Computed values

| compound | symmetry | system | functional | remark | result |
|---|---|---|---|---|---|
| Ti$_2$Cr$_3$Mo | R-3m, no. 166 | - | r2SCAN | - | density 6.810 g cm⁻³; average nearest-neighbor distance 2.596 Å; cell length a 4.894 Å; unit cell dimension c 12.26 Å; average distance from Cr to its 6 nearest neighbors 2.460 Å; average distance from Mo to its 6 nearest neighbors 2.484 Å |
| MoW$_2$AlN$_4$ | P3m1, no. 156 | - | PBEsol+DMFT | - | largest lasting magnetic moment of any d shell in the paramagnetic regime 0.165 μB; maximum instantaneous local moment of a d shell 1.754 μB; mass enhancement m*/m 1.049 |
| ZrMo$_2$O$_8$ (zirconium molybdate) | C2/m, no. 12 | +2.25% [100]/[010] shear strain | PET-OMat-S+D3(BJ) (machine-learned potential) | without LO-TO splitting | ω$_{max}$(Γ) 945 cm^-1 |
| ordered RhAsTe$_{0.75}$S$_{0.25}$ | Cm, no. 8 | - | HISS | doubtful | calculated band gap E$_g$ 0.3 eV |
| SrCd$_2$H$_6$ | P-31m, no. 162 | - | SCAN+rVV10 | - | effective mass of electrons 0.52 m_e |
| TiTaAlC | P6$_3$mc, no. 186 | - | PBEsol | - | formation enthalpy -0.7 eV/atom |
| VPd$_3$Se$_4$ | P-43m, no. 215 | - | HSE06 | without LO-TO splitting | ω$_{max}$(Γ) 355 cm^-1 |
| CaGe$_4$O$_9$ | C2, no. 5 | - | HSE06 | - | calculated smallest direct gap 5.183 eV |
| TaNb2C3 | P-62c | - | PBEsol | - | average volume per atom 12 Å³ per atom |
| Hf6W3Pd2Au | Cmmm | - | PET-MAD-S 1.6 (machine-learned potential) | - | speed of sound (shear waves, polycrystal) 1.863 km/s; Debye temperature from elastic constants 236.1 K |
| Sr$_3$S$_2$Se | P-3m1, no. 164 | - | PBEsol | - | elastic tensor component C$_{13}$ 34.15 GPa; elastic tensor component C$_{33}$ 83.07 GPa; elastic tensor component C$_{44}$ 41.44 GPa; ν$_H$ 0.234; polycrystalline longitudinal elastic wave velocity v$_l$ 4.807 km/s; speed of sound (shear waves, polycrystal) 2.833 km/s |
| TaNi$_5$ | F-43m, no. 216 | uniaxial strain ∥ [111]: +2.4% | HSE06 | - | lowest zone-center optical phonon frequency (negative if imaginary) 107.8 cm^-1 |
| HfAg$_5$ | P-62m, no. 189 | - | PET-OMAD-S (machine-learned potential) | without LO-TO splitting | ω$_{max}$(Γ) 163 cm^-1 |
| CsZnSbBr$_4$Cl$_2$ | C2, no. 5 | - | PBEsol | - | hole effective mass (harmonic mean over directions) 5.879 m_e; modulus of rigidity (Hill average) 4.47 GPa; Hill-averaged Young's modulus 12.12 GPa; maximum phonon frequency at Γ (simulation cell) 225.4 cm^-1; mixing energy relative to CsZnSbCl$_6$ and CsZnSbBr$_6$ in the P312 structure -0.174 meV/atom; ν$_H$ 0.357 |
| Mg2NCl | R-3m | - | r2SCAN | without LO-TO splitting | ω$_{max}$(Γ) 485 cm^-1 |
| Ca$_3$SiF$_2$ | Cmcm, no. 63 | - | PBEsol | - | hole effective mass (harmonic mean over directions) 0.453 m_e; modulus of rigidity (Hill average) 26.67 GPa; Hill-averaged Young's modulus 67.17 GPa; ν$_H$ 0.259; polycrystalline longitudinal elastic wave velocity v$_l$ 5.771 km/s |